isolated neutral Co–Bi atom pair, lowest-lying state found, measured from the free-atom dissociation limit by scalar-relativistic CCSD(T) (remark: not checked against measurements; lacks spin-orbit coupling, which matters here) => interatomic potential energy U(r) at r = 1 Å 196.7 eV, interatomic potential energy U(r) at r = 1.1 Å 126.3 eV, interatomic potential energy U(r) at r = 1.4 Å 33.79 eV, interatomic potential energy U(r) at r = 1.5 Å 21.28 eV, interatomic potential energy U(r) at r = 1.6 Å 13.13 eV, interatomic potential energy U(r) at r = 2.2 Å -0.529 eV
gas-phase dissociation WO2Me⁺ → W(O)Me⁺ + O by ωB97M-V//ωB97X-D3(BJ) (remark: not checked against measurements) => ΔE_diss(0 K) 6.17 eV
an isolated pair of neutral Sc and I atoms, lowest electronic state found, head-on collision, by centre-of-mass energy by scalar-relativistic MP2 (remark: not checked against measurements) => apsis of the collision at 1 eV 1.971 Å, apsis of the collision at 3 eV 1.892 Å, apsis of the collision at 10 eV 1.718 Å, apsis of the collision at 30 eV 1.479 Å, apsis of the collision at 100 eV 1.159 Å, apsis of the collision at 300 eV 0.872 Å
an adlayer of TiCp on N/Ti-terminated TiN(100), 1.07 nm² cell by rev-vdW-DF2 (remark: not checked against measurements; lies above a mixture of thinner and denser layers in rev-vdW-DF2) => adsorbate formation energy averaged over the layer, 1.9 nm⁻², with chemical potentials set by Ti(s), CH₄(g) and H₂(g) 4.59 eV
reaction HN(CH3)2* → N(CH3)2* + H* on Si-terminated tetragonal MoSi2(112) precovered with 2.4 N(CH3)2 per nm², simulation cell of 1.24 nm² in the surface plane by harmonic transition-state theory on optB88-vdW//rev-vdW-DF2 (remark: the same calculation in rev-vdW-DF2 missed its lab check on clean surfaces' barriers; any barrier to entering the layer is left out) => log10 of the reactive sticking coefficient at 300 °C, neglecting site blocking by the layer -1.0
the gas-phase dissociative electron attachment e⁻ + Sc(OH)3 → Sc(OH)2 + OH⁻ by ωB97M-V//ωB97X-D3(BJ) (remark: not checked against measurements) => 0 K thermochemical threshold energy 3.72 eV
bare silicon (001) surface with a 2×1 reconstruction, band of the Ge-Si stretch of SiH bonded to two Cl and Ge (mixed with the skeletal bend at SiH bonded to two Cl and Ge; one mode per cell) at the reacting site after the step SiH2Cl2(g) → SiHCl2* + H* (at the two atoms of one dimer (bare Ge and bare Ge)), lateral cell size 2.4 nm² by DFT-PBEsol (remark: the product may have lower forms) => average bond length for the stretching mode 2.367 Å
CH2CH2OH adsorbed on Ir(111) by rev-vdW-DF2 => minimum adsorbate–surface C–Ir distance 2.13 Å, minimum adsorbate–surface O–Ir distance 2.22 Å, C–H bond length in the adsorbate 1.10 Å, adsorbate C–C bond length 1.51 Å, C–O bond length in the adsorbate 1.47 Å, O–H bond length in the adsorbate 0.98 Å
gas-phase reaction e + Ni(C₂H₄)(CO)₂ → C₂H₄⁺ + Ni(CO)₂ + 2e by ωB97M-V//ωB97X-D3(BJ) (remark: not checked against measurements) => 0 K thermochemical threshold energy 11.60 eV
3C-SiC crystal (F-43m) with 1.5×10²¹ indium atoms per cubic centimeter incorporated on 3.12% of its carbon sites, non-SOC calculation, ordered array of neutral impurities, host at its undoped r2SCAN lattice constants by TASK on r2SCAN geometries (remark: not checked against measurements) => band velocity relative to the undoped band's (corrected for the array's band folding, valence band, at the level that one hole per dopant would reach) 0.93, spectral weight retained by the unfolded valence band at the level one hole per dopant would reach 68 %, share of the band on In (valence band, at the level that one hole per dopant would reach) 0.9 %, share of the band on the replaced atom before doping (valence band, at the level that one hole per dopant would reach) 2.3 %
SiHMe3 adsorbed on a free monolayer of WSe2, non-dissociative adsorption, θ = 0.66 nm⁻² by r2SCAN+rVV10 (remark: not checked against measurements) => E_slab+ads − E_slab − E_ads,free -0.33 eV
Hf(NH3)CpCl2 adsorbed on Hf/N-terminated HfN(100) by rev-vdW-DF2 (remark: the program warned about an electronic state; some starts fell apart, so it may be short-lived) => sum of net atomic Bader charges over the adsorbate -0.50 e, ΔΦ_ads at an area of 1.03 nm² per adsorbate -0.07 eV, harmonic ν_max of the adsorbate 3388 cm-1
gas-phase dissociative electron attachment e⁻ + PdCp(allyl) → PdCp⁻ (rearranged) + allyl by r2SCAN-D4//ωB97X-D3(BJ) (remark: not checked against measurements) => 0 K thermochemical threshold energy 1.74 eV
InGaZnO₄ (amorphous, 6.9 surface OH per nm²), surface O atom (bonded to Ga, and to In of the adsorbate; accepting an H bond from O; 0.5 Å below the adsorbate-free surface's top heavy atom) beside the adsorbed product of the step O-In(NMe2)2* + H2O → O-In(NMe2)(OH)* + HNMe2 (earlier: In(NMe2)3 monomer binds at O-H and loses NMe2 as HNMe2), coverage = 0.86/nm2 by r2SCAN ΔSCF on r2SCAN+rVV10 geometries (remark: its lab check passed, but had no case like this; one small patch, and a learned potential made the glass; the surface is metastable, as it has a lower form; the product may have lower forms) => O 1s core-electron binding energy (CEBE) from the adsorbate-free substrate's vacuum level on a scale anchored to one measured line 534.56 eV, O 1s BE shift from the substrate signal 0.02 eV, O 1s core-level shift excluding final-state screening, relative to the same line of the substrate -0.23 eV, final-state term of ΔEB(O 1s) relative to the substrate peak 0.25 eV
cleavage of the Si–O bond by HCl in water for the Si(OH)₃-OSiH₃ cluster model of SiO₂, 3 extra explicit H2O, [preassociated etchant] = 1 M, associative mechanism by r2SCAN-D4/SMD//B3LYP-D4 (remark: this method missed its lab check; the change with temperature is unreliable) => log10 k (Eyring, per bond, k in s⁻¹, 80 °C, 1 M preassociated etchant) -2.5
clean Cu(111) surface, reaction RuO4 → RuO3* + O* at a full inhibitor layer of butanoic acid (bound by nPrCOOH → C4H7O2* + ½ H2; 6.1 per nm²), less one molecule per cell,, lateral cell area: 1.48 nm² by rev-vdW-DF2//r2SCAN+rVV10 (remark: not checked against measurements; the inhibitors move aside, over an unknown barrier) => energy change of reaction from isolated reactants to adsorbed products -1.66 eV
gas-phase reaction Ga(OMe) → Ga + OMe by r2SCAN-D4//PBE0-D3(BJ) (remark: not checked against measurements) => bond-breaking enthalpy at 298 K 382.0 kJ mol⁻¹
hydrogen-passivated germanium (110) surface outside the reaction site, reaction Si4H10(g) → Si2H5* + Si2H5* (dissociative adsorption) at two bonded surface atoms (bare Ge and bare Ge), 1.36 nm² slab cell by HSE06-D3(BJ)//r2SCAN+rVV10 with a ωB97M-V cluster correction (remark: not checked against measurements) => precursor-state adsorption energy before reaction (negative = bound) -0.80 eV, reaction energy relative to the separated reactants -2.35 eV
GaN(0001) with NH₃ adsorbed on a quarter of the first-layer Ga atoms and NH₂ on all the others, surface N atom (bonded to 4 Ga; 2.6 Å below the surface's top heavy atom; one of 12 alike) by HSE06 ΔSCF on r2SCAN+rVV10 geometries (remark: its lab check passed, but had no case like this; the slab has an unscreened polarization field; the slab's own field lowers the top's lines by roughly 0.2 eV against the substrate's) => N 1s BE shift from the substrate signal -0.02 eV
clean Ru(0001) surface, reaction Hf(OiPr)4 → C12H27HfO4* + H* (by C-H scission; Hf(OiPr)4 = tetraisopropoxohafnium) at a full inhibitor layer of aniline (bound by aniline → C6H6N* + ½ H2; 1.9 per nm²), lateral cell area: 1.57 nm² by r2SCAN+rVV10 (remark: an unconfirmed saddle) => reacting C-H distance at the transition state 1.69 Å, reacting H-Ru distance at the transition state 1.67 Å, reacting C-Ru distance at the transition state 2.57 Å
gas-phase dissociative electron attachment e⁻ + SiF3(OEt) → SiF2(OEt)⁻ + F by ωB97M-V//ωB97X-D3(BJ) (remark: not checked against measurements) => 0 K thermochemical threshold energy 4.88 eV
gas-phase reaction SiH3(NiPr2) → SiH3 + NiPr2 by a collision-limit estimate on CCSD(T)//PBE0-D3(BJ) (remark: not checked against measurements) => log10 of an upper bound on the high-pressure rate constant in s⁻¹ at 200 °C -21.4, log10 of an upper bound on the high-pressure rate constant in s⁻¹ at 300 °C -14.4, log10 of an upper bound on the high-pressure rate constant in s⁻¹ at 400 °C -9.5
Ca-substituted perovskite SrTiO₃ (4 Ca on Sr sites per 8 formula units), one quasi-random cell, stress-free, space group Pmm2 by r2SCAN+rVV10 (remark: not checked against measurements) => theoretical Eg 2.46 eV
the aqueous cleavage of the Ga-O bond of Ga(OH)2(H2O)-OSi(OH)3 (a cluster model of a silicate of Ga) by HF2⁻, 3 further explicit waters, etchant at 1 mol/L, a path on which the metal first binds the new group by ωB97M-V/SMD//B3LYP-D4 (remark: this method missed its lab check; includes the metal's uptake of water; the metal may hold too few waters; forms with a further bridge, which can be much lower, were left out) => electronic energy of the third intermediate relative to the separated reactants (with the bond whole and a new group other than water on the metal) -107.1 kJ/mol, TS4 electronic energy relative to infinitely separated reactants (Ga-O bond scission) -99.9 kJ mol⁻¹, product complex (PC) electronic energy relative to infinitely separated reactants -115.2 kJ mol⁻¹
amorphous Si₄₄O₆₆ (SiOₓ, x = 1.5), reaction Si-Si + NH3 → Si-NH2 + H-Si of one molecule with one Si-Si bond, at one 2.33 Å bond picked as typical, with the attacked Si bonded to 3 O and 1 Si, and the leaving Si to 1 O and 3 Si at angles of 104°, 108° and 114° to the bond, in the product by r2SCAN+rVV10 (remark: the glass is a bond-switching model) => Bader effective charge of the Si being attacked 3.23 e, leaving Si Bader charge 1.61 e, Bader charge of the nitrogen from the molecule -1.64 e, q_Bader(transferred H) -0.64 e
amorphous In-Ga-Zn oxide (In:Ga:Zn = 4:2:3), O atom (bonded to 3 In and 1 Zn; 3.51 Å from the defect) at an O vacancy (charge +2; the missing O was bonded to 3 In and 1 Ga; nearest metals In at 2.0 Å, In at 2.4 Å, In at 2.7 Å, Ga at 2.9 Å and In at 3.2 Å) by DFT-r2SCAN (remark: not checked against measurements; a learned potential made the glass; without the cell's charged background, about 0.2 eV higher per unit of positive charge; with the core hole its sign may differ) => initial-state contribution to the O 1s binding energy shift from the average over O atoms in the defect-free film -0.01 eV, change in the atom's initial-state O 1s binding energy on introducing the defect 0.49 eV
OH adlayer on Si-terminated MnP-type RhSi(011) (b < a < c), simulation cell of 1.58 nm² in the surface plane by RPBE//rev-vdW-DF2 (remark: not checked against measurements; the surface itself rearranges) => adsorbate formation energy averaged over the layer, 11.4 nm⁻², with chemical potentials set by H₂O(g) and H₂(g) -0.27 eV
hydroxylated monoclinic HfO₂(1̄11) (2.3 terminal OH and 2.3 bridging OH per nm²) with adsorbed SO₂, non-dissociative adsorption, θ = 0.76 nm⁻² by r2SCAN+rVV10 => adsorbate charge state from Bader charge analysis (net charge, electron gain negative) -0.14 e, vacuum energy level shift on adsorption 0.23 eV
perovskite (SrTiO₃)_8 containing 6 Sr-site Y and 6 Ti-site Al, one quasi-random cell, stress-free, space group Pm by DD-PBE0 on r2SCAN+rVV10 geometries (remark: not checked against measurements) => theoretical Eg 4.96 eV
In in I4/mmm, averaged over orientations, single crystal with fully diffuse surfaces by PBEsol + a Boltzmann size-effect model (remark: not checked against measurements) => electrical resistivity at T = 295 K for a square cross-section interconnect line with 5 nm width 21.6 μΩ·cm, electrical resistivity at T = 295 K for a square cross-section interconnect line with 10 nm width 14.1 μΩ·cm, electrical resistivity at T = 295 K for a square cross-section interconnect line with 20 nm width 10.4 μΩ·cm, electrical resistivity at T = 295 K for a square cross-section interconnect line with 50 nm width 8.28 μΩ·cm
amorphous ternary oxide containing indium and zinc in a mole ratio of 1 to 5, 78 O atoms, pristine structure from quench run 2 by DFT-r2SCAN (remark: not checked against measurements; a learned potential made the glass) => average initial-state O 1s binding energy shift of the 8 atoms bonded to 2 In and 2 Zn, relative to the average over all O atoms 0.04 eV, average initial-state O 1s binding energy shift of the 35 atoms bonded to 1 In and 3 Zn, relative to the average over all O atoms 0.09 eV, O 1s XPS binding energy shift from the all-O average (initial-state approximation, mean of the 28 sites coordinated to 4 Zn) -0.08 eV
W adatom on a freestanding 2H-MoSe₂ monolayer by DFT-HSE06 (remark: the same atoms are lower as another defect; the spin is unsure; may be a broken-symmetry spin state; such sites, shapes and spins missed their lab check) => total magnetic moment (spin only) in charge state 0 0.0 μB